Simulation summary

r²SCAN run on Sc2CuAs in P21/m finished: wavelength of the reflectance dip = 570 nm, dip reflectance = 35 %
r²SCAN+rVV10 run on C8H16N2O12Se2V2 in P-1 finished: energy above the convex hull = 217 meV per atom, cohesive energy of the solid = 4.57 eV/atom, calculated density = 2.41 g/cm3
r²SCAN+rVV10 run on CeBr8 in C2/c finished: smallest bromine–bromine separation d_min = 2.54 Å, shortest Ce–Br bond length = 2.65 Å
r²SCAN run on Ca2RhZn3 in P63/mmc finished: imaginary dielectric function ε_2 (interband only) at 0.5 eV = 66, imaginary dielectric function ε_2 (interband only) at 0.75 eV = 42, imaginary dielectric function ε_2 (interband only) at 1 eV = 40, imaginary dielectric function ε_2 (interband only) at 1.25 eV = 29, imaginary dielectric function ε_2 (interband only) at 1.5 eV = 20, imaginary dielectric function ε_2 (interband only) at 2 eV = 15